Relaxed structures from a DFT study of an O vacancy near the interface of Al2O3 on In0.5Ga0.5As(110)

They can include metastable forms and reference structures, such as a clean host or a free molecule. Learned potentials proposed many of the starting structures, and made any amorphous part.

A periodic cell (Al60As54Ga30H4In24O89, charge +1, net moment 1 μB), relaxed in r2SCAN:
261
Lattice="11.849 0 0 0 12.4576 0 0.4713 -0.3127 30.4117" pbc="T T T"
As 1.791 8.207 0.038
As 2.064 4.132 0.097
As 7.392 8.25 0.161
Ga 3.173 10.204 0.248
Ga 3.543 2.19 0.387
As 7.776 4.09 0.431
Ga 3.374 6.312 0.379
Ga 9.053 1.863 0.644
Ga 8.895 6.403 0.583
Ga 9.002 9.967 0.731
As 7.784 12.216 0.788
H 8.634 12.242 2.044
In 0.455 12.395 2.124
In 0.329 4.105 2.201
In 0.408 8.218 2.293
As 10.546 6.189 2.403
As 4.488 10.259 2.393
As 10.643 1.985 2.473
As 4.554 6.172 2.549
In 6.156 8.236 2.466
As 10.651 10.293 2.497
As 4.651 2.092 2.552
In 6.232 4.171 2.562
In 5.975 12.342 2.704
As 1.79 4.121 4.433
As 1.832 12.398 4.402
Ga 3.155 2.053 4.546
Ga 9.199 6.19 4.548
As 1.824 8.215 4.508
As 7.808 8.261 4.507
Ga 3.163 10.298 4.498
Ga 9.171 2.004 4.575
As 7.842 4.107 4.593
Ga 3.211 6.165 4.59
Ga 9.187 10.338 4.575
As 7.762 12.393 4.63
In 0.25 -0.05 6.543
As 4.53 2.034 6.63
In 0.226 4.102 6.571
As 4.569 6.168 6.646
In 0.23 8.252 6.601
In 6.177 8.253 6.598
As 4.551 10.322 6.565
In 6.139 -0.045 6.708
As 10.492 2.013 6.652
In 6.172 4.091 6.651
As 10.486 6.18 6.652
As 10.495 10.338 6.652
As 1.808 -0.048 8.663
Ga 3.159 2.042 8.729
Ga 9.104 2.027 8.742
As 1.79 4.112 8.689
Ga 3.171 6.183 8.705
Ga 9.099 6.181 8.739
As 1.805 8.26 8.691
As 7.738 8.26 8.709
Ga 3.18 10.331 8.654
Ga 9.096 10.346 8.72
As 7.724 -0.038 8.782
As 7.736 4.097 8.751
As 4.541 10.337 10.716
In 0.203 -0.042 10.771
As 4.489 2.038 10.84
As 10.442 2.035 10.826
In 0.204 4.104 10.81
In 6.115 4.098 10.833
As 4.522 6.177 10.769
As 10.445 6.182 10.832
In 6.122 8.25 10.793
In 0.197 8.271 10.79
As 10.427 10.344 10.794
In 6.101 -0.019 10.863
Ga 3.156 6.193 12.83
Ga 3.204 10.341 12.794
Ga 8.971 10.37 12.82
As 1.792 -0.072 12.871
Ga 9.038 2.046 12.905
As 1.802 4.113 12.907
Ga 9.048 6.191 12.914
As 7.662 8.248 12.915
As 1.8 8.277 12.861
As 7.641 0.006 12.974
Ga 3.148 2.02 12.965
As 7.658 4.123 12.957
In 11.888 -0.095 14.838
As 4.603 10.417 14.824
As 10.486 2.071 14.925
In 11.992 8.353 14.914
As 10.292 10.309 14.858
In 6.013 4.096 15.048
In 12.069 4.13 15.005
As 4.403 6.186 14.958
As 10.456 6.207 14.981
In 6.032 8.241 15.007
As 4.462 2.007 15.129
In 6.266 0.013 15.275
Ga 2.639 6.478 16.689
Ga 3.079 10.351 16.722
As 1.616 -0.084 16.925
As 7.896 3.903 16.94
Ga 8.926 10.296 16.93
Ga 2.799 2.038 17.015
Ga 9.001 6.088 16.983
As 1.43 8.528 17.129
Ga 9.519 1.87 17.211
As 7.547 8.117 17.188
As 1.497 4.279 17.318
As 7.813 0.016 17.437
H 4.055 10.491 17.96
H 7.118 4.01 18.234
O 10.275 9.978 18.348
O 10.772 2.79 18.43
O 3.58 6.641 18.357
O 3.362 1.443 18.933
O 9.933 5.545 18.866
O 10.395 0.459 19.131
Al 11.282 4.409 19.054
O 4.968 4.053 19.2
Al 2.059 0.137 19.304
Al 10.922 11.333 19.267
Al 3.767 5.273 19.422
Al 3.808 7.839 19.626
Al 6.975 8.445 19.669
O 5.102 9.029 19.659
Al 9.67 9.1 19.782
O 7.978 9.875 19.772
O 0.739 11.167 19.765
O 8.691 7.654 19.916
Al 11.11 1.81 19.97
Al 3.977 2.668 20.03
O 6.195 11.579 20.162
O 1.052 1.344 20.304
O 2.751 4.072 20.261
Al 8.944 6.013 20.259
O 3.146 11.276 20.289
O 2.241 8.364 20.398
Al 4.793 10.613 20.419
O 5.86 2.286 20.519
Al 6.189 4.003 20.491
O 0.692 5.7 20.457
O 7.297 5.371 20.592
O 4.464 6.486 20.578
Al 1.832 10.108 20.584
O 10.89 3.593 20.718
O 11.225 8.53 20.733
O 10.004 10.732 20.838
Al 8.03 11.202 20.848
Al 6.239 0.67 20.889
Al 0.739 7.385 20.938
O 7.98 0.528 21.176
Al 1.641 4.609 21.519
O 6.633 7.948 21.463
O 3.479 2.126 21.722
Al 5.863 6.324 21.684
O 10.619 1.216 21.752
Al 1.786 1.763 21.837
O 9.79 5.924 21.879
O 5.406 4.497 22.022
Al 11.132 9.961 22.032
O 5.196 0.405 22.243
Al 10.18 4.193 22.223
O 1.147 9.984 22.217
O 4.898 10.209 22.21
Al 8.957 1.415 22.275
O 1.073 3.198 22.544
O 7.63 10.522 22.5
O 8.703 3.166 22.622
Al 6.361 9.243 22.625
O 2.582 5.409 22.776
O 0.508 7.068 22.752
O 1.344 0.504 23.044
Al 10.564 7.168 23
Al 11.397 0.43 23.118
Al 4.7 1.986 23.073
O 10.363 8.89 23.229
O 5.121 6.606 23.254
Al 4.274 5.015 23.447
O 10.972 11.249 23.372
Al 4.679 11.614 23.399
O 8.859 0.441 23.761
O 6.441 2.037 23.844
O 11.039 4.356 23.766
Al 1.919 9.65 23.78
O 2.809 8.151 23.883
Al 1.892 6.586 23.951
Al 7.577 3.388 24.101
Al 7.864 11.383 24.061
O 4.198 3.391 24.169
O 3.921 0.782 24.268
Al 0.425 3.041 24.324
O 6.04 8.745 24.271
O 3.227 10.802 24.294
O 11.128 1.587 24.428
Al 4.432 7.655 24.497
O 6.142 11.728 24.451
Al 2.186 0.629 24.616
O 10.043 6.718 24.622
O 6.837 4.774 24.718
Al 10.657 10.024 24.653
O 3.535 6.014 24.978
O 0.652 9.683 24.976
O 8.769 10.239 25.025
O 1.92 2.297 25.088
Al 6.237 0.898 25.223
Al 11.143 5.362 25.247
Al 9.473 1.293 25.27
O 8.724 2.916 25.386
O 0.827 6.33 25.408
Al 3.647 2.671 25.716
O 7.788 0.451 26.003
Al 6.453 8.484 25.982
O 1.921 -0.239 26.123
O 7.434 6.998 26.112
Al 3.17 10.973 26.09
Al 9.182 6.989 26.159
O 4.7 8.292 26.24
O 5.225 1.823 26.345
Al 6.746 5.304 26.363
O 10.694 10.253 26.422
Al 3.702 5.57 26.695
O 10.075 5.55 26.726
Al 0.564 9.876 26.849
Al 8.91 10.04 26.835
O 10.017 1.414 26.922
O 3.08 3.923 26.887
O 4.516 11.616 26.939
O 2.418 9.664 26.979
O 7.004 9.807 27.008
Al 8.847 3.036 27.204
O 5.298 5.597 27.154
Al 1.101 6.696 27.191
O 9.351 8.313 27.302
O 7.516 4.206 27.548
O 2.813 6.906 27.457
O 12.061 8.185 27.585
Al 3.599 8.498 27.687
Al 7.905 0.273 27.785
O 3.14 1.472 27.765
Al 1.671 0.298 27.926
Al 4.876 0.97 27.914
O 0.669 5.183 27.933
Al 5.681 10.654 27.9
O 0.812 1.918 28.035
O 9.024 11.396 28.018
O 12.266 11.402 28.022
Al 2.198 3.061 28.191
O 7.929 1.922 28.306
Al 10.968 1.871 28.298
Al 10.841 5.121 28.298
O 6.303 -0.215 28.401
O 10.226 3.481 28.366
Al 10.584 8.171 28.616
O 4.644 9.498 28.764
Al 10.659 11.429 28.82
Al 6.817 3.168 28.948
O 5.311 2.229 29.197
O 10.439 6.515 29.309
O 10.617 0.664 29.521
O 10.566 9.737 29.472
H 4.974 5.962 29.707
As 2.657 -0.26 30.312

A periodic cell (Al60As54Ga30H4In24O89, charge +1, net moment 1 μB), relaxed in r2SCAN:
261
Lattice="11.849 0 0 0 12.4576 0 0.4713 -0.3127 30.4117" pbc="T T T"
As 7.364 8.257 0.164
As 1.94 4.041 0.279
As 1.777 8.043 0.314
As 1.596 12.376 0.257
As 7.838 4.139 0.437
Ga 3.102 10.315 0.362
Ga 3.347 6.113 0.539
Ga 9.075 1.893 0.625
Ga 8.876 6.443 0.666
Ga 8.904 10.064 0.722
As 7.697 12.284 0.788
Ga 2.866 1.864 0.858
H 8.503 12.315 2.072
In 0.175 4.057 2.351
In 6.155 4.064 2.514
As 10.414 6.133 2.545
In 0.233 8.144 2.464
In 6.09 8.213 2.484
In 0.207 12.281 2.475
As 10.487 1.942 2.608
As 4.502 2.002 2.637
As 4.34 10.162 2.569
As 10.448 10.194 2.613
As 4.536 6.102 2.652
In 5.845 12.248 2.737
As 1.7 4.033 4.531
As 7.667 4.003 4.641
Ga 9.022 6.088 4.65
As 1.749 8.145 4.598
As 7.653 8.162 4.595
As 1.737 12.307 4.613
Ga 9.015 1.93 4.662
Ga 3.064 1.958 4.686
Ga 3.117 6.077 4.664
Ga 3.102 10.227 4.7
Ga 9.024 10.224 4.67
As 7.627 12.301 4.679
In 0.112 3.997 6.649
As 4.432 1.93 6.748
As 10.373 1.912 6.727
In 6.049 3.994 6.727
As 4.452 6.068 6.725
As 10.37 6.073 6.714
In 0.12 8.146 6.663
In 6.054 8.147 6.696
As 10.383 10.232 6.715
In 0.134 12.307 6.698
As 4.456 10.224 6.761
In 6.044 12.311 6.782
Ga 3.044 1.925 8.817
Ga 9.012 1.915 8.822
As 1.679 3.995 8.762
As 7.644 3.984 8.808
Ga 3.056 6.066 8.769
Ga 9.006 6.065 8.801
As 1.698 8.146 8.752
As 7.65 8.143 8.777
Ga 3.073 10.217 8.816
Ga 9.003 10.229 8.778
As 1.703 12.294 8.795
As 7.641 12.306 8.847
As 4.451 6.051 10.796
In 11.949 8.146 10.837
As 10.337 10.222 10.845
As 4.406 1.911 10.889
As 10.343 1.904 10.918
In 6.025 3.963 10.882
In 11.952 3.973 10.88
As 10.354 6.054 10.882
In 6.039 8.127 10.855
As 4.457 10.208 10.862
In 6.012 12.312 10.916
In 11.959 12.291 10.886
Ga 3.101 6.056 12.845
As 1.744 3.984 12.938
Ga 8.927 6.025 12.924
As 1.739 8.135 12.88
Ga 8.877 10.253 12.85
As 1.756 12.255 12.944
Ga 3.091 1.899 13.004
Ga 8.95 1.894 13
As 7.558 3.964 13.008
As 7.59 8.117 12.961
Ga 3.143 10.198 12.95
As 7.527 12.318 13.043
In 11.811 8.134 14.799
As 10.257 10.196 14.834
As 10.335 5.998 14.943
In 11.874 12.227 14.897
As 10.462 1.922 14.989
In 12.023 3.993 15.03
As 4.357 6.059 14.959
As 4.434 1.888 15.145
In 5.979 3.982 15.142
In 6.004 8.095 15.073
As 4.487 10.22 15.054
In 6.177 -0.135 15.36
Ga 2.556 6.321 16.634
Ga 2.744 9.916 16.768
Ga 8.952 10.228 16.916
Ga 2.804 1.935 17.007
As 7.918 3.783 16.991
Ga 9.002 5.986 17.018
As 1.65 12.196 16.98
As 1.062 8.166 17.082
As 7.594 8.032 17.195
Ga 9.572 1.747 17.302
As 1.487 4.142 17.308
As 7.818 -0.082 17.44
O 3.587 6.68 18.208
H 3.48 9.488 18.211
H 7.2 3.847 18.324
O 10.369 10.003 18.298
O 10.776 2.842 18.463
O 9.973 5.567 18.838
O 3.414 1.468 18.917
O 10.469 0.504 19.029
O 5.046 4.122 19.102
Al 11.328 4.453 19.083
Al 11.021 11.373 19.191
Al 2.126 0.151 19.306
Al 3.886 5.386 19.329
Al 3.873 8.015 19.348
Al 7.075 8.487 19.631
O 5.273 9.114 19.579
Al 9.762 9.152 19.748
O 8.082 9.919 19.7
O 0.804 11.202 19.808
Al 4.054 2.754 19.949
O 8.805 7.702 19.907
Al 11.144 1.853 19.951
O 2.836 4.174 20.131
O 6.29 11.63 20.11
Al 9.019 6.057 20.243
O 3.249 11.293 20.21
O 1.097 1.39 20.253
O 2.298 8.392 20.299
O 5.928 2.349 20.434
Al 6.274 4.065 20.389
O 0.705 5.735 20.35
O 4.587 6.646 20.382
Al 4.907 10.646 20.379
O 7.374 5.431 20.526
Al 1.939 10.124 20.553
O 11.279 8.568 20.718
Al 6.292 0.73 20.819
O 10.886 3.648 20.752
Al 0.81 7.431 20.836
O 10.099 10.81 20.773
Al 8.109 11.264 20.759
O 8.035 0.595 21.128
Al 1.746 4.714 21.388
O 6.749 8.003 21.409
Al 5.917 6.412 21.551
O 10.664 1.254 21.694
Al 1.865 1.863 21.74
O 3.541 2.261 21.661
O 5.45 4.581 21.892
O 9.851 5.964 21.889
Al 11.235 10.058 21.973
O 5.171 0.461 22.103
O 4.984 10.224 22.136
Al 9.004 1.479 22.231
O 1.239 10.014 22.178
Al 10.195 4.239 22.273
O 1.126 3.319 22.404
O 7.762 10.561 22.406
O 8.719 3.206 22.626
O 2.71 5.494 22.621
Al 6.48 9.305 22.554
O 0.571 7.1 22.655
Al 10.635 7.306 22.873
O 1.407 0.685 23.01
Al 4.761 2.032 23.023
Al 11.46 0.505 23.071
O 5.189 6.678 23.127
O 10.447 9.006 23.172
Al 4.373 5.087 23.335
O 11.114 11.325 23.337
Al 4.719 11.641 23.269
O 8.953 0.509 23.714
O 2.863 8.177 23.829
Al 1.981 9.678 23.753
O 6.403 2.026 23.887
O 11.065 4.307 23.89
Al 1.982 6.572 23.857
Al 7.94 11.466 23.954
Al 0.508 3.05 24.078
Al 7.54 3.366 24.107
O 4.225 3.485 24.078
O 4.001 0.817 24.183
O 6.157 8.791 24.184
O 3.242 10.882 24.175
O 6.234 11.768 24.204
O 11.196 1.678 24.365
Al 4.515 7.697 24.378
O 10.088 6.881 24.535
Al 2.276 0.803 24.572
Al 10.754 10.108 24.62
O 6.84 4.807 24.654
O 3.632 6.062 24.905
O 1.946 2.502 25.014
O 0.715 9.7 24.958
O 8.903 10.397 24.96
Al 11.192 5.615 25.101
O 1.005 5.897 25.138
Al 9.477 1.365 25.222
Al 5.961 0.746 25.291
O 8.779 3 25.341
Al 3.655 2.986 25.677
Al 6.54 8.564 25.894
O 7.703 0.565 25.953
Al 3.303 11.164 25.969
O 2.064 -0.026 26.088
O 7.505 7.058 26.062
Al 9.251 7.086 26.125
O 4.801 8.238 26.095
O 4.983 1.925 26.344
Al 6.772 5.381 26.287
O 4.913 11.623 26.328
O 10.79 10.289 26.417
O 10.288 5.698 26.649
Al 3.671 5.743 26.663
O 10.125 1.512 26.839
Al 0.673 9.932 26.833
Al 8.984 10.165 26.767
O 2.539 9.845 26.868
O 7.136 9.898 26.887
O 2.984 4.071 26.96
Al 8.958 3.155 27.131
O 5.289 5.527 27.06
O 9.425 8.406 27.261
O 7.713 4.418 27.476
Al 3.762 8.67 27.471
O 2.918 7.086 27.591
Al 7.924 0.43 27.714
Al 5.781 10.841 27.661
O 12.216 8.344 27.828
Al 1.758 0.389 27.942
O 9.075 11.552 27.935
O 0.98 2.109 27.976
O 0.481 11.531 27.953
Al 4.98 1.321 28.084
Al 11.089 1.957 28.22
O 8.046 2.084 28.243
O 10.4 3.608 28.232
O 0.844 5.291 28.247
O 6.294 -0.024 28.298
O 3.396 0.734 28.306
Al 1.835 3.711 28.305
Al 10.915 5.285 28.268
O 4.792 9.657 28.438
Al 1.415 7.041 28.535
Al 10.591 8.335 28.621
Al 10.707 11.553 28.768
Al 6.966 3.415 28.863
O 5.44 2.681 29.026
O 10.534 6.659 29.287
O 10.666 0.793 29.466
O 10.524 9.893 29.485
H 4.832 5.814 29.762

A periodic cell (Al60As54Ga30H4In24O89), relaxed in r2SCAN:
261
Lattice="11.849 0 0 0 12.4576 0 0.4713 -0.3127 30.4117" pbc="T T T"
As 2.066 4.119 0.098
As 1.792 8.193 0.06
As 7.387 8.251 0.177
Ga 3.176 10.19 0.248
Ga 3.547 2.178 0.383
As 7.779 4.091 0.432
Ga 3.37 6.297 0.388
Ga 9.061 1.867 0.624
Ga 8.902 6.408 0.577
Ga 8.998 9.972 0.734
As 7.788 12.222 0.792
H 8.641 12.253 2.045
In 0.461 12.384 2.126
In 0.334 4.099 2.193
In 0.412 8.212 2.305
As 10.55 6.183 2.41
As 4.495 10.252 2.401
As 10.647 1.978 2.469
In 6.159 8.229 2.477
As 10.65 10.287 2.506
As 4.657 2.086 2.555
In 6.24 4.164 2.558
As 4.56 6.163 2.559
In 5.981 12.337 2.705
As 1.794 4.117 4.433
As 1.836 12.395 4.41
Ga 3.162 2.049 4.544
Ga 9.209 6.183 4.549
As 1.832 8.212 4.519
As 7.817 8.254 4.515
Ga 3.17 10.296 4.5
Ga 9.182 2 4.568
As 7.849 4.101 4.595
Ga 3.217 6.16 4.595
Ga 9.195 10.333 4.577
As 7.771 12.39 4.632
In 0.259 -0.051 6.547
As 4.538 2.032 6.631
In 0.235 4.098 6.57
In 0.238 8.25 6.607
In 6.186 8.25 6.601
As 4.561 10.321 6.567
In 6.149 -0.046 6.707
As 10.499 2.011 6.652
In 6.182 4.087 6.652
As 4.578 6.165 6.651
As 10.494 6.177 6.656
As 10.504 10.336 6.655
As 1.818 -0.049 8.666
Ga 3.171 2.041 8.731
Ga 9.115 2.026 8.744
As 1.799 4.11 8.691
Ga 3.183 6.18 8.708
Ga 9.11 6.179 8.742
As 1.816 8.258 8.695
As 7.748 8.258 8.711
Ga 3.191 10.331 8.654
Ga 9.107 10.345 8.721
As 7.735 -0.039 8.783
As 7.745 4.096 8.754
As 4.551 10.338 10.714
In 0.214 -0.039 10.775
As 4.499 2.039 10.843
As 10.452 2.036 10.831
In 0.216 4.104 10.813
In 6.128 4.097 10.839
As 4.533 6.175 10.773
As 10.456 6.182 10.834
In 6.132 8.249 10.793
In 0.208 8.269 10.792
As 10.44 10.345 10.792
In 6.112 -0.018 10.863
Ga 3.169 6.191 12.837
Ga 3.213 10.344 12.791
Ga 8.985 10.372 12.819
As 1.803 -0.069 12.872
Ga 9.054 2.047 12.919
As 1.81 4.114 12.909
Ga 9.061 6.191 12.92
As 1.812 8.277 12.861
As 7.675 8.251 12.909
As 7.654 0.008 12.97
Ga 3.16 2.023 12.971
As 7.671 4.124 12.961
In 11.903 -0.091 14.847
As 4.614 10.424 14.812
As 10.493 2.069 14.945
In 11.998 8.355 14.913
As 10.302 10.315 14.854
In 12.077 4.129 15.011
As 4.423 6.189 14.958
As 10.463 6.207 14.984
In 6.044 8.249 15
As 4.472 2.016 15.131
In 6.036 4.098 15.063
In 6.272 0.023 15.266
Ga 2.653 6.477 16.687
Ga 3.091 10.366 16.714
As 1.63 -0.073 16.927
Ga 8.924 10.305 16.923
Ga 2.805 2.053 17.025
As 7.917 3.889 16.951
Ga 9.011 6.083 16.995
As 1.45 8.537 17.114
As 7.552 8.124 17.172
Ga 9.578 1.841 17.269
As 1.511 4.292 17.309
As 7.813 0.021 17.424
H 4.078 10.505 17.938
H 7.11 4.023 18.225
O 10.273 10.013 18.335
O 10.83 2.821 18.429
O 3.571 6.642 18.362
O 3.353 1.461 18.93
O 9.936 5.566 18.851
O 10.405 0.5 19.096
Al 11.303 4.45 19.096
O 4.945 4.063 19.201
Al 2.052 0.154 19.322
Al 10.913 11.362 19.272
Al 3.749 5.284 19.447
Al 3.8 7.85 19.624
O 5.096 9.04 19.643
Al 6.971 8.468 19.654
Al 9.674 9.119 19.765
O 7.978 9.895 19.759
O 0.733 11.192 19.76
O 8.683 7.677 19.861
Al 11.119 1.837 19.988
Al 3.957 2.683 20.042
O 6.191 11.586 20.143
Al 8.928 6.043 20.236
O 1.054 1.362 20.322
O 2.731 4.089 20.284
O 3.138 11.272 20.274
O 0.653 5.682 20.436
O 2.225 8.364 20.378
Al 4.79 10.622 20.415
O 5.855 2.295 20.506
Al 6.183 4.012 20.48
O 7.283 5.39 20.553
O 4.457 6.505 20.58
Al 1.814 10.108 20.573
O 10.845 3.598 20.712
O 11.236 8.561 20.686
O 10.003 10.749 20.828
Al 6.242 0.678 20.869
Al 0.715 7.38 20.926
Al 8.03 11.208 20.852
O 7.983 0.534 21.158
O 6.637 7.96 21.444
Al 1.609 4.609 21.56
O 10.616 1.206 21.746
O 3.472 2.115 21.718
Al 5.863 6.336 21.673
O 9.746 5.968 21.843
Al 1.769 1.785 21.875
O 5.41 4.514 22.007
Al 11.126 9.95 22.027
O 5.206 0.4 22.221
Al 10.119 4.224 22.199
O 1.145 9.983 22.209
O 4.901 10.208 22.198
Al 8.954 1.42 22.272
O 7.634 10.527 22.496
O 1.068 3.211 22.578
O 8.656 3.166 22.599
Al 6.367 9.247 22.619
O 0.509 7.067 22.727
O 2.588 5.438 22.77
O 1.345 0.488 23.048
Al 11.398 0.434 23.131
Al 4.699 1.972 23.059
Al 10.57 7.107 23.054
O 5.127 6.617 23.244
O 10.378 8.86 23.217
Al 4.273 5.026 23.439
O 10.959 11.242 23.361
Al 4.68 11.615 23.386
O 10.979 4.458 23.664
O 8.848 0.446 23.755
O 6.427 2.031 23.842
Al 1.92 9.644 23.772
O 2.811 8.148 23.881
Al 1.873 6.588 23.965
O 4.198 3.392 24.138
Al 7.559 3.388 24.101
Al 7.868 11.386 24.066
O 3.934 0.752 24.238
O 6.05 8.745 24.262
O 3.232 10.791 24.288
O 11.121 1.576 24.442
O 6.141 11.718 24.439
Al 0.396 3.118 24.495
Al 4.433 7.654 24.493
Al 2.197 0.614 24.616
Al 10.658 10.006 24.641
O 6.804 4.764 24.726
O 10.064 6.713 24.673
O 3.555 6.009 24.985
O 0.658 9.695 24.971
O 8.768 10.229 25.019
O 1.962 2.26 25.116
Al 6.221 0.888 25.216
Al 9.48 1.306 25.263
Al 11.213 5.238 25.293
O 8.698 2.91 25.387
O 0.828 6.426 25.429
Al 3.647 2.698 25.684
O 7.773 0.438 25.993
Al 6.472 8.483 25.969
O 1.938 -0.253 26.133
O 7.449 6.999 26.116
Al 3.185 10.962 26.081
Al 9.208 6.975 26.181
O 4.714 8.303 26.23
O 5.196 1.814 26.334
Al 6.747 5.316 26.367
O 10.696 10.252 26.413
Al 3.706 5.573 26.707
O 10.067 5.547 26.776
Al 0.568 9.879 26.842
Al 8.917 10.035 26.831
O 9.995 1.41 26.931
O 3.112 3.911 26.906
O 4.531 11.606 26.931
O 2.428 9.662 26.98
O 7.012 9.803 27.008
Al 8.865 3.064 27.2
O 5.304 5.615 27.171
Al 1.107 6.726 27.194
O 9.354 8.317 27.325
O 2.83 6.917 27.474
O 7.516 4.217 27.554
O 12.075 8.216 27.621
Al 3.618 8.503 27.669
Al 7.92 0.285 27.768
O 3.146 1.434 27.845
Al 1.675 0.283 27.928
Al 4.886 0.97 27.914
Al 5.695 10.654 27.895
O 0.819 1.899 28.043
O 0.696 5.243 28.003
O 9.026 11.395 28.017
O 12.265 11.398 28.025
Al 2.209 3.036 28.184
O 7.93 1.934 28.297
Al 10.972 1.877 28.284
Al 10.862 5.127 28.311
O 6.314 -0.211 28.398
O 10.237 3.482 28.4
Al 10.591 8.176 28.628
O 4.649 9.5 28.767
Al 10.657 11.431 28.817
Al 6.822 3.173 28.939
O 5.321 2.228 29.204
O 10.442 6.524 29.34
O 10.616 0.67 29.518
O 10.561 9.745 29.491
H 4.979 5.95 29.727
As 2.647 -0.282 30.339
